Calculated properties

Compound  Space group  Case  Functional  Remark  Result
GaN (gallium mononitride)  -  Ce at the Ga position (Ce_{Ga}), charge +1, no free-carrier scattering, 1e20 defects/cm³, averaged over directions  r2SCAN + T-matrix and Boltzmann transport  this method missed its lab check on dopants that give free carriers; the defect's scattering is probably a little low  lattice thermal conductivity at 300 K (with only the defect's force-constant change) 103 W/(m K)
wurtzite InN  P63mc  Ta on In's site, charge +2, no free-carrier scattering, 1e20 defects/cm³, averaged over directions  HSE06 (partly with r2SCAN force constants) + T-matrix and Boltzmann transport  the same calculation in r2SCAN missed its lab check on dopants that give free carriers; the defect's scattering is probably a little low; from a small supercell, whose images affect the defect strongly  lattice thermal conductivity at 300 K (with only the defect's force-constant change) 78.0 W/(m K)
rutile germanium(IV) oxide  P4_2/mnm, No. 136  W at the Ge position (W_{Ge}), charge +1, 1 unpaired electron, no free-carrier scattering, 1e20 defects/cm³, averaged over directions  PBEsol (partly with r2SCAN force constants) + T-matrix and Boltzmann transport  the same calculation in r2SCAN missed its lab check on dopants that give free carriers; the defect's scattering is probably a little low; leaves out scattering by the defect's spin or reorientation  lattice thermal conductivity at 300 K (free paths limited by boundaries to 20 nm) 12.1 W/(m K); lattice thermal conductivity at 300 K (free paths limited by boundaries to 100 nm) 19.8 W/(m K); lattice thermal conductivity at 300 K (free paths limited by boundaries to 1000 nm) 28.3 W/(m K)
c-diindium trioxide  -  Pb at the In position (Pb_{In}), C2-symmetric In site, charge +1, no free-carrier scattering  r2SCAN + T-matrix and Boltzmann transport  this method missed its lab check on dopants that give free carriers; the defect's scattering is probably a little low  lattice thermal conductivity at 300 K (1e17 defects/cm³) 13.4 W/(m K); lattice thermal conductivity at 300 K (1e18 defects/cm³) 13.4 W/(m K); lattice thermal conductivity at 300 K (1e19 defects/cm³) 13.3 W/(m K); lattice thermal conductivity at 300 K (1e20 defects/cm³) 12.3 W/(m K); lattice thermal conductivity at 300 K (1e21 defects/cm³) 8.87 W/(m K)
InP (indium monophosphide)  -  Ni interstitial defect (Ni_{i}), charge +1, 1 unpaired electron, no free-carrier scattering, 1e20 defects/cm³  r2SCAN + T-matrix and Boltzmann transport  this method missed its lab check on dopants that give free carriers; the defect's scattering is probably a little low; leaves out scattering by the defect's spin or reorientation  lattice thermal conductivity at 300 K (with only the defect's force-constant change, as if it had no mass) 29.1 W/(m K)
diamond-cubic Ge  Fd3̄m  substitutional erbium atom, charge +1, Er relaxed off the site, no free-carrier scattering  r2SCAN + T-matrix and Boltzmann transport  this method missed its lab check on dopants that give free carriers; rough, as its electronic state depends on the k-points; sensitive to a small gap between the defect's levels; its structure depends on the supercell's size  lattice thermal conductivity at 300 K (1e17 defects/cm³) 60.0 W/(m K); lattice thermal conductivity at 300 K (1e18 defects/cm³) 57.2 W/(m K); lattice thermal conductivity at 300 K (1e19 defects/cm³) 45.7 W/(m K); lattice thermal conductivity at 300 K (1e20 defects/cm³) 23.3 W/(m K)
GaSb (gallium(III) antimonide)  -  S at the Sb position (S_{Sb}), charge +1, no free-carrier scattering, 1e20 defects/cm³  r2SCAN + T-matrix and Boltzmann transport  this method missed its lab check on dopants that give free carriers; the defect's scattering is probably a little low  lattice thermal conductivity at 300 K (free paths limited by boundaries to 20 nm) 3.84 W/(m K); lattice thermal conductivity at 300 K (free paths limited by boundaries to 100 nm) 8.21 W/(m K); lattice thermal conductivity at 300 K (free paths limited by boundaries to 1000 nm) 16.7 W/(m K)
ZnSe (zinc monoselenide)  -  Si at the Zn position (Si_{Zn}), charge +2, no free-carrier scattering, 1e20 defects/cm³  PBEsol (partly with r2SCAN force constants) + T-matrix and Boltzmann transport  the same calculation in r2SCAN missed its lab check on dopants that give free carriers  lattice thermal conductivity at 300 K (with only the defect's mass change) 17.2 W/(m K)